Calculated properties

diplatinum silicide (I4/mmm), stoichiometric composition
functional: RPBE + transition-state theory with r2SCAN vibrations
remark: the same calculation in r2SCAN missed its lab check on diffusion in compounds; a lower path may exist
activation energy for net-transport (non-tracer) diffusion of Pt in the basal plane at 300 °C: 2.15 eV
common logarithm of the basal-plane net-transport diffusivity (not the tracer value) of platinum in cm²/s at 100 °C: -31.0
common logarithm of the basal-plane net-transport diffusivity (not the tracer value) of platinum in cm²/s at 300 °C: -20.9
common logarithm of the basal-plane net-transport diffusivity (not the tracer value) of platinum in cm²/s at 400 °C: -18.0

PtAl (P213), 0.2 at% Pt above stoichiometry
functional: PBEsol + transition-state theory with r2SCAN vibrations
remark: the same calculation in r2SCAN missed its lab check on diffusion in compounds; a lower path may exist
activation energy for net-transport (not tracer) diffusion of Pt at 300 °C: 2.03 eV
log₁₀(D / cm² s⁻¹) for net Pt transport at 100 °C (non-tracer): -32.1
log₁₀(D / cm² s⁻¹) for net Pt transport at 300 °C (non-tracer): -22.6
log₁₀(D / cm² s⁻¹) for net Pt transport at 400 °C (non-tracer): -19.9